formula; symmetry; functional; theoretical minimum vertical gap between the valence and conduction bands [eV]; mass per unit volume [g/cm³]; decomposition energy (negative if stable) [meV atom⁻¹]
orthorhombic CuY₂KS₄; Cmcm; HSE; 2.13; 3.71; -15